Computed values

cubic InP (F-43m), complex of Be replacing In and a vacant P site (Be_In–Va_P), charge +2, C3v symmetry, atom: the defect's Be, with 3 P as neighbours by DFT (r2SCAN) (remark: the defect has a further local mode, which wasn't calculated; further local modes may be missing) => on-site force constant along the stiffest axis (all other atoms fixed) 8.93 eV/Å², self-force constant along the middle principal axis with the rest of the lattice frozen 8.92 eV/Å², on-site force constant along the softest direction (all other atoms fixed) 3.54 eV/Å²
sinoite (Si2N2O), complex of C replacing N and N on the O site (C_N–N_O), charge +2, C1 symmetry, atom: the defect's C, with 1 N and 2 Si as neighbours by DFT (r2SCAN) => on-site force constant along the stiffest axis (all other atoms fixed) 56.2 eV/Å², self-force constant along the middle principal axis with the rest of the lattice frozen 22.7 eV/Å², on-site force constant along the softest direction (all other atoms fixed) 11.2 eV/Å²
zinc-blende CdTe (F-43m), complex of H at an interstitial site and H at an interstitial site (H_i–H_i), charge 0, D2d symmetry, atom: the other of the defect's two H, with 1 H as neighbours by DFT (r2SCAN) (remark: nearly free or unstable along this axis, and far from harmonic) => on-site force constant along the softest direction (all other atoms fixed) 0.25 eV/Å²
monoclinic HfO2 (P2_1/c), complex of Mg replacing Hf and S replacing O (Mg_Hf–S_O), charge +2, at a 3-fold site of O, C1 symmetry, atom: the defect's S, with 2 O, 1 Mg and 2 Hf as neighbours by DFT (r2SCAN) => on-site force constant along the stiffest axis (all other atoms fixed) 37.8 eV/Å², self-force constant along the middle principal axis with the rest of the lattice frozen 29.2 eV/Å², on-site force constant along the softest direction (all other atoms fixed) 17.2 eV/Å²